DFT results

With PBE+D3(BJ), we obtain for Li<sub>7</sub>NaO<sub>4</sub> [P-43m] (remark: doubtful) a hole mass (harmonic mean over directions) of 1.520 m_e. With DFT (PBEsol), we obtain for Zn<sub>2</sub>GeHfO<sub>6</sub> [R3] (remark: doubtful) a hole mass (harmonic mean over directions) of 1.338 m_e. With DFT-LDA, we obtain for Hf<sub>2</sub>SrCaO<sub>6</sub> [Amm2] (remark: doubtful) a hole mass (harmonic mean over directions) of 1.702 m_e. Calculations on InI [Cmcm] with r2SCAN+D3(BJ) yield a hole mass (harmonic mean over directions) of 0.273 m_e. Calculations on Zn<sub>5</sub>Hg<sub>3</sub>S<sub>8</sub> [Pm] with DFT-LDA yield a hole mass (harmonic mean over directions) of 0.268 m_e. Calculations on InScN<sub>2</sub> [R-3m] with DFT (PBE) yield a hole mass (harmonic mean over directions) of 0.420 m_e, a shear modulus (Hill average) of 100.4 GPa, a Young's modulus (Hill average) of 253.9 GPa, an elastic constant C11 of 355.9 GPa and an elastic constant C12 of 103.6 GPa. Calculations on monoclinic Ag<sub>2</sub>CO<sub>3</sub> (+3.6% shear strain between [100] and [010]) with rSCAN (remark: doubtful) yield a hole mass (harmonic mean over directions) of 1.151 m_e. Calculations on 8H-SiC [P63mc] with PBE+D3 yield a hole mass (harmonic mean over directions) of 0.639 m_e. In experiments on SiC (phase not stated), the hole mass is 1 m_e (mean value). With DFT (PBEsol), we obtain for SnPbSc<sub>2</sub>O<sub>6</sub> [R3] a hole mass (harmonic mean over directions) of 2.442 m_e, a shear modulus (Hill average) of 59.46 GPa, a Young's modulus (Hill average) of 157.2 GPa, an elastic constant C11 of 255.0 GPa and an elastic constant C12 of 129.5 GPa. With DFT (PBE), we obtain for ScBi2AlO6 [No. 146] (at the lattice parameters of ScBi2FeO6) a hole mass (harmonic mean over directions) of 2.529 m_e. With DFT (PBE), we obtain for TiHfO<sub>4</sub> [I-4m2] (+1.5% shear strain between [110] and [001]) (remark: doubtful) a hole mass (harmonic mean over directions) of 2.574 m_e. Calculations on WPbO<sub>5</sub> [Pm] with DFT (PBEsol) (remark: doubtful) yield a hole mass (harmonic mean over directions) of 1.996 m_e. Calculations on Sn<sub>2</sub>SSe [Amm2] with r2SCAN+rVV10 yield a hole mass (harmonic mean over directions) of 0.140 m_e. With DFT-LDA, we obtain for Al<sub>2</sub>Mg<sub>3</sub>N<sub>4</sub> [C2/c] (-1.2% uniaxial strain along [100]) (remark: doubtful) a hole mass (harmonic mean over directions) of 0.831 m_e. With GLLB-SC, we obtain for GeSiO<sub>4</sub> [Cmmm] (-1.6% uniaxial strain along [100]) a hole mass (harmonic mean over directions) of 1.329 m_e. Calculations on Ga<sub>2</sub>InScO<sub>6</sub> [R3] (+1.5% biaxial strain in the (0001) plane, other dimensions held) with DFT (PBEsol) (remark: doubtful) yield a hole mass (harmonic mean over directions) of 2.786 m_e.